Calculated properties

- Cu<sub>2</sub>BiAlOSe<sub>3</sub> [P1]: r2SCAN meta-GGA density 6.239 g/cm³, mean distance to the nearest neighbour 2.174 Å, lattice constant a 5.205 Å, lattice constant b 5.631 Å, lattice constant c 6.548 Å, mean distance from the Bi site to its first shell of neighbours 2.568 Å
- Li<sub>7</sub>Zn [Fm-3m]: r2SCAN meta-GGA volume 18.2 Å³/atom
- Z-phase TaCrN: HSE06 hybrid DFT elastic constant C33 556.4 GPa, elastic constant C44 157.2 GPa, Poisson's ratio (Hill average) 0.238, longitudinal speed of sound in a polycrystal 6.998 km/s, transverse speed of sound in a polycrystal 4.101 km/s, elastic Debye temperature 610.8 K
- Ti<sub>2</sub>Ru<sub>3</sub>In [P4/mmm]: HISS+SOC volume 14.8 Å³/atom